DFT results

[r2SCAN] CsCl-type LuMg: interband part of Im ε(ω) at a photon energy of 0.5 eV = 17, interband part of Im ε(ω) at a photon energy of 0.75 eV = 20, interband part of Im ε(ω) at a photon energy of 1 eV = 15, interband part of Im ε(ω) at a photon energy of 1.25 eV = 22, interband part of Im ε(ω) at a photon energy of 1.5 eV = 25, interband part of Im ε(ω) at a photon energy of 2 eV = 15
[r²SCAN+rVV10] Y6Sb2PTe3 in C2/m, monoclinic: interband part of Im ε(ω) at a photon energy of 3 eV = 7.6, interband part of Im ε(ω) at a photon energy of 5 eV = 10
[r2SCAN] MgNi2Zn in I4/mmm: interband part of Im ε(ω) at a photon energy of 3 eV = 8.1, interband part of Im ε(ω) at a photon energy of 5 eV = 5.9
[r2SCAN] Ca-Mg-Zn-Ga compound Ca5Mg2Zn2Ga in P4/mbm, tetragonal: interband part of Im ε(ω) at a photon energy of 0.5 eV = 77, interband part of Im ε(ω) at a photon energy of 0.75 eV = 41, interband part of Im ε(ω) at a photon energy of 1 eV = 29, interband part of Im ε(ω) at a photon energy of 1.25 eV = 20, interband part of Im ε(ω) at a photon energy of 1.5 eV = 13, interband part of Im ε(ω) at a photon energy of 2 eV = 8.8
[r2SCAN] Ca-Ni-Au compound Ca6Ni2Au in Immm, orthorhombic: interband part of Im ε(ω) at a photon energy of 3 eV = 5.0, interband part of Im ε(ω) at a photon energy of 5 eV = 3.2
[r2SCAN] Sc-Zn-Al compound Sc2ZnAl3 in Pmm2, orthorhombic: interband part of Im ε(ω) at a photon energy of 3 eV = 16, interband part of Im ε(ω) at a photon energy of 5 eV = 10
[r2SCAN] Sr-Au compound SrAu3 in Pnma, orthorhombic: interband part of Im ε(ω) at a photon energy of 0.5 eV = 73, interband part of Im ε(ω) at a photon energy of 0.75 eV = 35, interband part of Im ε(ω) at a photon energy of 1 eV = 22, interband part of Im ε(ω) at a photon energy of 1.25 eV = 16, interband part of Im ε(ω) at a photon energy of 1.5 eV = 15, interband part of Im ε(ω) at a photon energy of 2 eV = 11
[r2SCAN] Mg-Pd-In compound Mg3Pd4In4 in Immm, orthorhombic: interband part of Im ε(ω) at a photon energy of 0.5 eV = 88, interband part of Im ε(ω) at a photon energy of 0.75 eV = 63, interband part of Im ε(ω) at a photon energy of 1 eV = 49, interband part of Im ε(ω) at a photon energy of 1.25 eV = 29, interband part of Im ε(ω) at a photon energy of 1.5 eV = 24, interband part of Im ε(ω) at a photon energy of 2 eV = 15
[r2SCAN] Nb6InBi in Pm-3: interband part of Im ε(ω) at a photon energy of 0.5 eV = 86, interband part of Im ε(ω) at a photon energy of 0.75 eV = 55, interband part of Im ε(ω) at a photon energy of 1 eV = 33, interband part of Im ε(ω) at a photon energy of 1.25 eV = 36, interband part of Im ε(ω) at a photon energy of 1.5 eV = 35, interband part of Im ε(ω) at a photon energy of 2 eV = 26
[r2SCAN] Nb-Mn-In compound NbMn4In in F-43m, cubic: interband part of Im ε(ω) at a photon energy of 3 eV = 17, interband part of Im ε(ω) at a photon energy of 5 eV = 9.0
[r2SCAN] Y-Ag-Zn compound YAgZn in P63/mmc, hexagonal: interband part of Im ε(ω) at a photon energy of 0.5 eV = 56, interband part of Im ε(ω) at a photon energy of 0.75 eV = 57, interband part of Im ε(ω) at a photon energy of 1 eV = 30, interband part of Im ε(ω) at a photon energy of 1.25 eV = 16, interband part of Im ε(ω) at a photon energy of 1.5 eV = 18, interband part of Im ε(ω) at a photon energy of 2 eV = 8.3
[r2SCAN] HfTi4In in Cmmm: interband part of Im ε(ω) at a photon energy of 0.5 eV = 65, interband part of Im ε(ω) at a photon energy of 0.75 eV = 44, interband part of Im ε(ω) at a photon energy of 1 eV = 39, interband part of Im ε(ω) at a photon energy of 1.25 eV = 39, interband part of Im ε(ω) at a photon energy of 1.5 eV = 32, interband part of Im ε(ω) at a photon energy of 2 eV = 26